DFT results

* Ni2Si [P-62m]: DFT-r2SCAN shear modulus G 78.6 GPa, elastic modulus 210 GPa [measured: Ni2Si (Pnma): Young's modulus 160.88 GPa]
* barium lanthanum oxide BaLa2O4 [#227], nonmagnetic calculation: DFT-r2SCAN shear modulus G 28 GPa, elastic modulus 76 GPa
* rubidium niobium vanadium oxide Rb5Nb4VO15 [#1]: r2SCAN+rVV10 shear modulus G 28 GPa, elastic modulus 73 GPa
* HoNiC2 [Amm2]: DFT-PBE shear modulus G 99 GPa, elastic modulus 246 GPa
* intermetallic RaBaPb [#62]: r2SCAN+rVV10 shear modulus G 12 GPa, elastic modulus 30 GPa
* BaSrMo2O6 [P4/mmm]: DFT-r2SCAN shear modulus G 87 GPa, elastic modulus 225 GPa
* nickel arsenide Ni6As [#148]: DFT-PBE shear modulus G 47 GPa, elastic modulus 131 GPa
* intermetallic BaGaSn [#156]: DFT-r2SCAN shear modulus G 30 GPa, elastic modulus 73 GPa
* cesium niobium rhenium selenide Cs2Nb3Re3Se6 [#174]: r2SCAN+rVV10 shear modulus G 20 GPa, elastic modulus 50 GPa
* C14 ReBe2: DFT-r2SCAN shear modulus G 190 GPa, elastic modulus 457 GPa
* B2 PdIn: DFT-PBE shear modulus G 28 GPa, elastic modulus 78 GPa
* rubidium cadmium indium oxide Rb2Cd5In3O10 [#6]: DFT-r2SCAN shear modulus G 44 GPa, elastic modulus 117 GPa
* iron(III) arsenate [#113]: r2SCAN+U shear modulus G 118 GPa, elastic modulus 299 GPa
* 2H-LiTaS2 [#194]: DFT-r2SCAN shear modulus G 61 GPa, elastic modulus 150 GPa
* ZrTi2O3 [P-62m]: DFT-PBE shear modulus G 120 GPa, elastic modulus 300 GPa
* scandium nickel copper silicide Sc2Ni3CuSi4 [#115]: DFT-r2SCAN shear modulus G 67.3 GPa, elastic modulus 176 GPa